DFT results

DFT (r2SCAN) predicts that the (311) surface of ScHfOs2 (Fm-3m) has a work function of 3.53 eV.

DFT (r2SCAN) predicts that the (112) surface of MnFe2B4 (Immm) has a work function of 5.02 eV.

DFT (r2SCAN) gives a (112)-oriented CeNi2Sn2 surface (P4/nmm) a work function of 3.91 eV.

DFT (r2SCAN) gives the (201) surface of Fe5Ni3 (P4/mmm) a work function of 4.87 eV.